{"compound": "Na4Cd2S2TeSe", "space_group": "Cm, monoclinic", "method": "LDA", "remark": "doubtful: it includes the strain energy of another functional's geometry", "ΔH_mix relative to Na2CdSTe (P3m1) and Na2CdSSe (P3m1) [meV per atom]": 3.229}